DFT results

HSE06 on r²SCAN geometries run on amorphous InGaZnO4, O atom (bonded to 2 In and 1 Ga; 3.11 Å from the defect) at an O vacancy (charge 0; the missing O was bonded to 3 In and 1 Zn; nearest metals Zn at 1.6 Å, In at 2.0 Å, In at 2.3 Å, In at 2.5 Å and Zn at 3.0 Å) (remark: such values missed their lab check; a learned potential made the glass) finished: ¹⁷O quadrupolar coupling constant C_Q = 4.82 MHz
HSE06 on r²SCAN geometries run on Ga-Zn-O in the amorphous phase (Ga:Zn at. ratio 5:1), O atom (bonded to 2 Ga at 1.80 to 1.82 Å), pristine structure from quench run 2 (remark: such values missed their lab check; a learned potential made the glass) finished: ¹⁷O quadrupolar coupling constant C_Q = 5.13 MHz
LAK on r²SCAN geometries run on Ga-Zn-O in the amorphous phase (Ga:Zn at. ratio 1:2), O atom (bonded to 2 Ga and 2 Zn; 3.39 Å from the defect) (the lower in coupling of 2 such) at an O vacancy holding one H (charge -1; as H on metal; the missing O was bonded to 2 Ga and 1 Zn; nearest metals Ga at 1.6 Å, Ga at 1.7 Å, Zn at 2.1 Å, Zn at 2.6 Å and Zn at 3.5 Å) (remark: such values missed their lab check; a learned potential made the glass; metals trap two of the electrons, and in HSE06 such forms are almost never as stable as charge +1) finished: ¹⁷O quadrupolar coupling constant C_Q = -1.90 MHz
LAK on r²SCAN geometries run on amorphous In-Ga-Zn-O (In:Ga:Zn = 4:1:1), O atom (bonded to 2 In and 2 Zn at 1.94 to 2.19 Å), pristine structure from quench run 2 (remark: such values missed their lab check; a learned potential made the glass) finished: ¹⁷O quadrupolar coupling constant C_Q = -2.95 MHz
LAK on r²SCAN geometries run on amorphous In-Ga-Zn-O (In:Ga:Zn = 5:1:3), O atom (bonded to 2 In, 1 Ga and 1 Zn; 2.83 Å from the defect) at an O vacancy holding two H (charge 0; as two H on metals; the missing O was bonded to 2 In and 1 Zn; nearest metals In at 2.1 Å, In at 2.1 Å, Zn at 2.2 Å, In at 3.2 Å and Zn at 3.2 Å) (remark: such values missed their lab check; a learned potential made the glass) finished: ¹⁷O quadrupolar coupling constant C_Q = 2.60 MHz
r2SCAN run on amorphous In-Ga-Zn-O (In:Ga:Zn = 2:2:1), O atom (of a hydroxyl; neighbours Zn at 2.02 Å (which has 4 O), Ga at 2.03 Å (5 O), In at 2.30 Å (6 O); H at 0.971 Å; 0.97 Å from the defect) at interstitial H (charge +1; as a hydroxyl; nearest metals Ga at 2.4 Å, In at 2.5 Å, Ga at 2.5 Å, Zn at 2.6 Å and Ga at 2.9 Å) (remark: such values missed their lab check; a learned potential made the glass) finished: ¹⁷O quadrupolar coupling constant C_Q = -5.68 MHz, asymmetry ηQ of the quadrupole coupling tensor = 0.48
r2SCAN run on amorphous In-Ga-Zn-O (In:Ga:Zn = 10:1:1), O atom (of a hydroxyl; neighbours Zn at 2.13 Å (which has 5 O), In at 2.20 Å (6 O), In at 2.28 Å (5 O); H at 1.003 Å; 1.0 Å from the defect) at interstitial H (charge +1; as a hydroxyl; nearest metals Zn at 2.4 Å, In at 2.6 Å, Ga at 2.6 Å, In at 2.7 Å and In at 2.8 Å) (remark: such values missed their lab check; a learned potential made the glass) finished: ¹⁷O quadrupolar coupling constant C_Q = -3.69 MHz, asymmetry ηQ of the quadrupole coupling tensor = 0.66
LAK on r²SCAN geometries run on glassy Ga2O3, O atom (bonded to 3 Ga; 3.80 Å from the defect) at an O vacancy (charge +2; the missing O was bonded to 3 Ga; nearest metals Ga at 2.4 Å, Ga at 2.4 Å, Ga at 3.0 Å, Ga at 3.2 Å and Ga at 3.5 Å) (remark: such values missed their lab check; a learned potential made the glass; includes a lasting rearrangement of the glass) finished: ¹⁷O quadrupolar coupling constant C_Q = 5.26 MHz
r2SCAN run on amorphous In-Ga-Zn oxide (In:Ga:Zn = 4:2:3), O atom (bonded to 2 Ga and 1 Zn; to 1 In, 2 Ga and 1 Zn without the defect; 3.20 Å from the defect) at an O vacancy (charge 0; the missing O was bonded to 3 In and 1 Zn; nearest metals Zn at 1.8 Å, In at 2.1 Å, In at 2.6 Å, In at 2.7 Å and Ga at 3.1 Å) (remark: such values missed their lab check; a learned potential made the glass) finished: ¹⁷O quadrupolar coupling constant C_Q = -2.39 MHz, asymmetry ηQ of the quadrupole coupling tensor = 0.48
r2SCAN run on amorphous In-Ga oxide (In:Ga = 2:1), O atom (bonded to 4 In; 3.13 Å from the defect) at an O vacancy holding two H (charge +2; as one H on metal and a hydroxyl; the missing O was bonded to 4 In; nearest metals In at 2.1 Å, In at 2.2 Å, In at 2.3 Å, In at 2.6 Å and In at 3.6 Å) (remark: such values missed their lab check; a learned potential made the glass) finished: ¹⁷O quadrupolar coupling constant C_Q = 2.36 MHz, asymmetry ηQ of the quadrupole coupling tensor = 0.60
LAK on r²SCAN geometries run on amorphous In-Ga-Zn-O (In:Ga:Zn = 1:2:1), O atom (bonded to 1 In and 2 Ga; 3.57 Å from the defect) at an O vacancy (charge 0; the missing O was bonded to 1 In and 2 Ga; nearest metals In at 1.6 Å, Ga at 1.7 Å, Ga at 2.9 Å, In at 3.1 Å and Zn at 3.4 Å) (remark: such values missed their lab check; a learned potential made the glass; includes a lasting rearrangement of the glass) finished: ¹⁷O quadrupolar coupling constant C_Q = 3.33 MHz
HSE06 on r²SCAN geometries run on amorphous In-Ga-Zn oxide (In:Ga:Zn = 1:1:4), O atom (bonded to 2 In and 1 Zn; 2.62 Å from the defect) at an O vacancy holding two H (charge +2; as one H on metal and a hydroxyl; the missing O was bonded to 2 Ga and 1 Zn; nearest metals Ga at 1.8 Å, Zn at 1.9 Å, Ga at 2.0 Å, Ga at 3.2 Å and Ga at 3.4 Å) (remark: such values missed their lab check; a learned potential made the glass) finished: ¹⁷O quadrupolar coupling constant C_Q = 4.78 MHz